{"compound": "intermetallic RuNiAl2", "space_group": "P4/mmm", "method": "DFT-PBEsol", "K_0 [GPa]": 192}
{"compound": "ZrGe2SiTe8", "space_group": "C2/m", "method": "SevenNet-0 (machine-learned potential)", "remark": "doubtful: it relaxed to a cell whose proportions differ from the given one's by over 8%", "K_0 [GPa]": 36}
{"compound": "tungsten selenide WSe3", "space_group": "P-1", "method": "DFT-PBEsol", "K_0 [GPa]": 62}
{"compound": "PbMgSe2", "space_group": "R-3m", "method": "SevenNet-0 (machine-learned potential)", "K_0 [GPa]": 61}